DFT results

compound & symmetry & theory & result \\
\hline
CdGeBi2 & I-42d & HSE06 & computed Eg^SOC 0.00 eV \\
VPu3Na4S8 & R-3m, rhombohedral & r2SCAN & magnetic moment per atom 1.1 Bohr magnetons per atom \\